Calculated properties

At the r2SCAN+rVV10 level, a shorted capacitor of polar (Pca21) HfO2 (001) between RuAl(110) electrodes (8 cation planes thick, CsCl-type RuAl strained to fit the film, abrupt single-domain model, polarization counted from cubic fluorite, polarized from bottom to top, with one O moved from the film's outermost layer into the electrode at the bottom interface, one per 79 Å², neutral cell) (remark: not checked against measurements) shows a Bader electron transfer from the defect to the bottom electrode atoms of -0.44, a number of electrons accepted from the defect by the atoms of the top electrode itself, from Bader charge analysis of 0.11, a moved-O Bader charge of -1.41 e and an insertion depth of the moved O relative to the first metal plane of the electrode of 0.96 Å. According to r2SCAN+rVV10, a RuAl(110)/FE-ZrO2(001) (Pca2_1)/RuAl(110) junction at zero bias (short circuit) (8 cation planes thick, CsCl-type RuAl strained to fit the film, abrupt single-domain model, polarization counted from cubic fluorite, polarized from bottom to top, with one O moved from the film's outermost layer into the electrode at the top interface, one per 80 Å², neutral cell) (remark: not checked against measurements) has a Bader electron transfer from the defect to the bottom electrode atoms of 0.00, a number of electrons accepted from the defect by the atoms of the top electrode itself, from Bader charge analysis of -0.74, a moved-O Bader charge of -1.41 e and an insertion depth of the moved O relative to the first metal plane of the electrode of 1.38 Å.